Computed values

Formula  Symmetry  Functional  Modulus of elasticity in shear [GPa]  Young's modulus of elasticity [GPa]  Poisson ratio (ν)  Calculated density [g/cm3]  Inverse volume compressibility [GPa]  Universal elastic anisotropy index
Rb3HTe  Pm-3m  r2SCAN+rVV10  11.7  28.3  0.21  3.75  16.0  0.21